First-principles data

WRh2 (space group Cmcm, No. 63)
functional: r²SCAN
cell volume per atom: 14.3 Å³/atom

Ta6FeRu (space group C2/m, No. 12), superlattice, 2/2 stacking
functional: GGA-PBEsol
cell volume per atom: 16.1 Å³/atom

InSnCu2 (space group P-6m2, No. 187), superlattice, 1/1 stacking
functional: HSE
computed energy band gap: 0.00 eV

TaIrRhZn (space group I-4m2, No. 119)
functional: PET-OMat-S (machine-learned potential)
heat of formation: -0.58 eV/atom

CuRuAl2 (space group P4/mmm, No. 123), superlattice, 2/2 stacking
functional: PET-OMat-S (machine-learned potential)
cell volume per atom: 13.5 Å³/atom

CdNiSn2N4 (space group I-4, No. 82), superlattice, 1/1 stacking
functional: r²SCAN
cell volume per atom: 14.4 Å³/atom

bismuth antimonate (space group I41/a, No. 88)
functional: r²SCAN
electron effective mass: 0.73 m_0

CrWMn2O8 (space group Amm2, No. 38), superlattice, 1/1 stacking
functional: r2SCAN0
computed energy band gap: 2.24 eV

VMoNi4 (space group Pmmm), 1 + 1 superlattice
functional: mBEEF
density of states within about 0.4 eV of the Fermi energy: 0.747 states/eV per atom

LiTaO2 (space group P63/mmc)
functional: r²SCAN
heat of formation: -2.62 eV/atom

WZ indium(III) arsenide
functional: GGA-PBEsol
C44: 21.10 GPa
νH: 0.300
Vickers hardness (empirical model): 3.861 GPa
vL (polycrystal): 4.006 km/s
S-wave velocity of the polycrystalline material: 2.141 km/s
ΘD (elastic): 233.8 K
experiment: InAs (F-43m): Poisson's ratio = 0.3, longitudinal speed of sound = 4.35 km/s, transverse speed of sound = 2.35 km/s, Debye temperature = 249 K (bulk value); InAs (zincblende, F-43m): Knoop hardness = 374 kgf/mm², or 3.67 GPa (25 g load)

Hg5ZnSe2Te4 (space group P3m1)
functional: r²SCAN
density: 7.430 g cm⁻³
average nearest-neighbor distance ⟨dNN⟩: 2.706 Å
unit-cell edge length a: 4.506 Å
c lattice constant: 22.08 Å
average Se nearest-neighbor distance: 2.555 Å